Calculated properties

Q: What does r²SCAN give for Mg2NiO3 [Immm] (-1.5% uniaxial strain parallel to [100])?
A: The net magnetization is 0.00 Bohr magnetons per atom.

Q: What does GGA-PBEsol give for ScGaY2N4 [Cmmm]?
A: The compression modulus is 174 GPa.

Q: What does MS0 give for CoIrSi4 [R-3m]?
A: The formation energy per atom is -0.28 eV/atom.

Q: What does SevenNet-0+D3(BJ) (machine-learned potential) give for lutetium tantalate (LuTaO4) [I4_1/a] (remark: without LO-TO splitting)?
A: The maximum zone-center phonon frequency (no LO-TO splitting) is 792 cm⁻¹.

Q: What does HSE give for ordered BaSe0.75Te0.25 [I4/mmm] (+1% uniaxial strain parallel to [110])?
A: The calculated min. direct gap is 2.635 eV.

Q: What does BEEF-vdW give for YZn3Al2 [P6/mmm]?
A: The lowest ω_opt(Γ) (< 0 if imaginary) is 51.50 cm⁻¹.

Q: What does optB86b-vdW give for Mg2AlSn [I4/mmm]?
A: The formation energy per atom is -0.07 eV/atom.

Q: What does MGGAC give for VTiCN [R-3m]?
A: The density of electronic states g(E) within roughly 0.2 eV on either side of the Fermi level is 0.433 states/eV per atom.